First-principles data

formula & space group & case & functional & remark & result \\
\hline
alpha-quartz GeO2 & P3121 & Al on Ge's site, net spin 2 μB at charge +1 and 1 μB at charge 0, in a metastable form at charge +1 & HSE06 + one-dimensional multiphonon theory & a real capture probably passes through an excited state; from an extrapolated curve; near or past the s-wave limit, so it only shows fast capture; such values missed their lab check badly, and real capture can be far faster & σ$_{p}$ (direct multiphonon, 300 K, q = 0) 5.4e-15 cm²; σ$_{p}$ (direct multiphonon, 150 K, q = 0) 5.3e-15 cm²; σ$_{p}$ (direct multiphonon, 450 K, q = 0) 5.8e-15 cm²; direct multiphonon rate coefficient for hole capture at T = 300 K into the defect with initial charge q = 0 2e-08 cm³/s; E$_{a}$ of the hole-capture cross-section σ$_{p}$(T) around 300 K (initial charge state q = 0) 0.00 eV \\
GaAl$_{3}$P$_{4}$ & P$\bar{4}$3m & Nb dopant on an Al site, chemically ordered alloy & DD-RSH-CAM & - & no-phonon line energy for electron trapping by the defect in charge state +1 1.49 eV; relaxation energy for electron capture in charge state +1 0.17 eV; ⟨ħω⟩ (e⁻ capture, initial q = +1) 45 meV; lower bound on the Huang–Rhys factor S for electron capture in charge state +1 3.8; classical barrier for nonradiative electron capture in the +1 charge state 2.54 eV; vertical emission energy for radiative electron capture by the +1 state 1.32 eV \\
TaN & P$\bar{6}$2m & Fe hopping between interstitial positions & optB86b-vdW on r2SCAN geometries & not checked against measurements; a lower path may be missing & migration energy along [001] 1.58 eV; upper bound on the migration barrier for three-dimensional diffusion 2.35 eV \\
zircon-type HfSiO$_{4}$ & - & defect pair of a N dopant on an O site and antisite Si on the Hf sublattice, charge 0, spin 1/2, about Cs symmetry, nucleus: O with 2 Si at 1.66 to 1.80 Å and 1 Hf at 2.48 Å, 2.64 Å from the atom with the most spin, mean of 2 alike & r2SCAN on HSE06 geometries & - & C$_{Q}$(¹⁷O) -5.69 MHz; N↑ − N↓ in the atom's Voronoi cell 0.020 electrons \\
near-interface H interstitial in the o-Hf$_{0.5}$Zr$_{0.5}$O$_{2}$(100)/a-Al$_{2}$O$_{3}$ stack & - & 2.1 Å inside a-Al$_{2}$O$_{3}$ from interface 2, coordinated by 1 O (q = +1) or 1 Al (q = -1) & HISS & one site in one model; the same calculation in HSE06 missed its lab check & U_eff = E(q+1) + E(q−1) − 2E(q) at q = 0 -3.61 eV \\
conversion of [TaO(OH)$_{3}$(H$_{2}$O)$_{2}$] to [Ta(C$_{5}$H$_{8}$NO$_{4}$)(OH)$_{4}$(H$_{2}$O)] in water with uptake of C$_{5}$H$_{9}$NO$_{4}$ and release of H$_{2}$O & - & ligand, in any protonation state: L-glutamate & ωB97M-V/SMD//B3LYP-D4 with 12 explicit outer waters & not checked against measurements, and ωB97M-V/SMD's mean absolute error on binding constants is 2.5 log units & logarithm of the equilibrium constant (log_10 K) at 25 °C 1.4; standard free energy of reaction (ΔG°_r, 25 °C) -7.9 kJ/mol \\
amorphous In-Zn-O with In:Zn = 1:1 & - & In atom (bonded to 5 O; to 6 O without the defect; 2.46 Å from the defect) at an O vacancy (charge +2; the missing O was bonded to 3 In and 1 Zn; nearest metals Zn at 1.8 Å, In at 2.5 Å, In at 2.7 Å, In at 2.7 Å and Zn at 3.0 Å) & HSE06 on r2SCAN geometries & such values missed their lab check, which had only other elements; a learned potential made the glass; includes a lasting rearrangement of the glass & ¹¹⁵In C_Q 390 MHz \\
theta-Al$_{2}$O$_{3}$ & C2/m & Hf dopant on an Al site, charge 0, spin 1/2, on the Al site with 6 O at a mean 1.93 Å, about Cs symmetry, nucleus: O with 3 Al at 1.80 to 1.99 Å and 1 Hf at 2.25 Å, 2.25 Å from the atom with the most spin, mean of 2 alike & r2SCAN on HSE06 geometries & - & C$_{Q}$(¹⁷O) 1.29 MHz; N↑ − N↓ in the atom's Voronoi cell 0.019 electrons \\
gaseous TiHCl3 & - & name: trichlorohydridotitanium & G0W0@ωB97X-D3(BJ)//ωB97X-D3(BJ) & not checked against measurements & binding energy of occupied level 7, counted from the highest, with levels of like energy grouped 14.1 eV; binding energy of occupied level 8, counted from the highest, with levels of like energy grouped 25.0 eV \\
sixfold-coordinated site on the α-AlF$_{3}$ (01$\bar{1}$2) surface & - & ligand transfer F* + Al(C2H5)3 → C2H5* + AlF(C2H5)2, which hands C2H5 to a top Al atom (originally bonded to 6 F), 1.92 nm² surface cell & r2SCAN+rVV10 & this method missed its lab check on barriers; a higher saddle may lie on the way; a lower path may exist; a more strongly bound state lies off this path; the product has a lower form & max_(i<j) (E$_{j}$ − E$_{i}$) along the reaction path, including desorption 2.94 eV \\
clean adatom-covered Si(111)-(2×2) surface & - & reaction PH2C(CH3)3(g) → PHC(CH3)3* + H* (dissociative adsorption; PHC(CH3)3 goes to the Si rest atom and H to the Si adatom) at an adatom and the nearest rest atom (bare Si and bare Si), 1.54 nm² surface cell & rev-vdW-DF2//r2SCAN+rVV10 & r2SCAN+rVV10 missed its lab check on barriers; the path was followed in a higher electronic state & E$_{TS}$ relative to separated reactants -0.79 eV; reverse reaction barrier 1.11 eV \\
loss of one I atom from adsorbed AlHI to the surface, forming AlH* and I*, on Al-terminated NiAl(100) & - & - & rev-vdW-DF2 & this method puts whole depositions too far uphill & surface reaction energy ΔE, each adsorbate in its own cell -0.52 eV \\